{"formula": "Al3ReZr3Si2", "sg": "P-62m", "case": "+3% axial strain in the [0001] direction", "xc": "DFT (r2SCAN)", "mean density of states in a window of roughly ±0.2 eV centred on EF [states/eV per atom]": 0.506, "strain energy Es [meV/atom]": 9.076, "σ (uniaxial, tension positive) [GPa]": 5.759}
{"formula": "Ga4Au3NiCa2", "sg": "P-4m2", "case": "+3.6% equibiaxial strain in (100), other strain components zero", "xc": "WC", "mean density of states in a window of roughly ±0.2 eV centred on EF [states/eV per atom]": 0.483}
{"formula": "In3Se4", "sg": "R-3m", "case": "at 4 GPa", "xc": "r2SCAN+D3(BJ)", "mean density of states in a window of roughly ±0.2 eV centred on EF [states/eV per atom]": 0.150}
{"formula": "Ti2S3Se", "sg": "P3m1", "xc": "LDA (VWN)", "mean density of states in a window of roughly ±0.2 eV centred on EF [states/eV per atom]": 0.563}
{"formula": "Nb2Ge", "sg": "I4/mcm", "xc": "hybrid DFT (HSE06)", "mean density of states in a window of roughly ±0.2 eV centred on EF [states/eV per atom]": 0.477}
{"formula": "PdAuSn6", "sg": "R-3", "case": "on the lattice of NiAuSn6", "xc": "DFT (r2SCAN)", "mean density of states in a window of roughly ±0.2 eV centred on EF [states/eV per atom]": 0.379}
{"formula": "molybdenum diphosphide", "sg": "C2/m", "xc": "WC", "mean density of states in a window of roughly ±0.2 eV centred on EF [states/eV per atom]": 0.239}
{"formula": "AuUP2", "sg": "I4/mmm", "xc": "OFR2", "mean density of states in a window of roughly ±0.2 eV centred on EF [states/eV per atom]": 1.108, "spin polarisation of the electronic states near the Fermi level [%]": 45.37}
{"formula": "Zr4CuAl", "sg": "P4/mmm", "xc": "revTPSS", "mean density of states in a window of roughly ±0.2 eV centred on EF [states/eV per atom]": 0.839}
{"formula": "CuCa", "sg": "P63/mmc", "case": "lattice fixed to that of SrCu", "xc": "PBEsol+SOC", "mean density of states in a window of roughly ±0.2 eV centred on EF [states/eV per atom]": 0.618}
{"formula": "TiRhCoPb", "sg": "F-43m", "xc": "DFT-PBEsol", "remark": "not the ground state", "mean density of states in a window of roughly ±0.2 eV centred on EF [states/eV per atom]": 0.798, "average Fermi velocity [10⁵ m/s]": 1.717, "spin polarisation of the electronic states near the Fermi level [%]": -21.99, "VRH shear modulus G [GPa]": 21.71, "E_VRH [GPa]": 62.50, "elastic constant C11 [GPa]": 173.5}
{"formula": "Co3Ru2", "sg": "P4/mmm", "xc": "r2SCAN+rVV10", "mean density of states in a window of roughly ±0.2 eV centred on EF [states/eV per atom]": 1.115, "spin polarisation of the electronic states near the Fermi level [%]": -22.23, "maximum local spin moment [Bohr magnetons]": 1.972}